{"formula": "NaPtPS4", "sg": "I4/mcm, tetragonal", "xc": "HSE06", "elastic stiffness constant C33 [GPa]": 160.9, "elastic stiffness constant C44 [GPa]": 8.99, "maximum zone-centre vibrational frequency of the computational cell [cm^-1]": 603.7, "ν (Hill average)": 0.264, "longitudinal sound velocity vl (polycrystalline) [km/s]": 3.225, "aggregate shear-wave velocity VS [km/s]": 1.826}
{"formula": "LaIrPt", "sg": "P-6m2, hexagonal", "xc": "PBEsol", "formation energy from the elements [eV/atom]": -0.70}
{"formula": "Rb2SnZn2Te4", "sg": "C2/m, monoclinic", "xc": "r²SCAN", "minimum optical phonon frequency ω_min at the Γ point (imaginary modes negative) [cm^-1]": 41.12}
{"formula": "CaIrRuGe2", "sg": "I-4m2", "xc": "HSE06", "electronic density of states near the Fermi level (within about 0.2 eV) [states/eV per atom]": 0.353, "Voigt–Reuss–Hill shear modulus [GPa]": 70.78, "Young's modulus (Voigt–Reuss–Hill average) [GPa]": 178.6, "elastic stiffness constant C11 [GPa]": 251.5, "elastic stiffness constant C12 [GPa]": 72.90, "elastic stiffness constant C13 [GPa]": 74.51}
{"formula": "Rb2Li2ThO4", "sg": "C2/m", "case": "+0.75% biaxial strain in the (010) plane", "xc": "r²SCAN", "atomic volume [Å³/atom]": 16.3}
{"formula": "Hg8S6TeSe", "sg": "Pm, monoclinic", "xc": "HISS+SOC", "harmonic average of the effective mass of holes over crystal directions [mₑ]": 0.162, "energy relative to the composition-weighted average of Hg4S3Se and Hg4S3Te in their Pmn21 forms [meV atom⁻¹]": 2.172}
{"formula": "Cu2ZnSnSe3Te", "sg": "Cm, monoclinic", "xc": "PET-MAD-S 1.6 (machine-learned potential)", "bulk modulus K [GPa]": 57}
{"formula": "LaNdRh4Pt6", "sg": "Immm", "xc": "r²SCAN", "electronic density of states near the Fermi level (within about 0.4 eV) [states/eV per atom]": 0.947, "spin polarisation in the vicinity of the Fermi level [%]": 23.44, "largest single-site spin moment (m_max) [Bohr magnetons]": 3.218}
{"formula": "Sr2SCl2", "sg": "R-3m, rhombohedral", "case": "at the lattice parameters of Sr2SBr2", "xc": "B1WC", "calculated smallest valence-to-conduction band gap at the same k-point [eV]": 5.228}
{"formula": "SrSnS3", "sg": "R-3c, rhombohedral", "case": "at the lattice parameters of BaSnS3", "xc": "r²SCAN", "remark": "without LO-TO splitting", "top zone-centre optical mode [cm^-1]": 317}
{"formula": "Sc4GaN5", "sg": "R-3m", "xc": "PET-MAD-S 1.6 (machine-learned potential)", "Voigt–Reuss–Hill shear modulus [GPa]": 137.3, "Young's modulus (Voigt–Reuss–Hill average) [GPa]": 338.8, "elastic stiffness constant C11 [GPa]": 427.4, "elastic stiffness constant C12 [GPa]": 123.1, "elastic stiffness constant C13 [GPa]": 94.63, "elastic stiffness constant C33 [GPa]": 431.6}
{"formula": "Cs2Ca2SbBi", "sg": "P4mm", "xc": "PBEsol+D3(BJ)", "formation energy from the elements [eV/atom]": -0.82}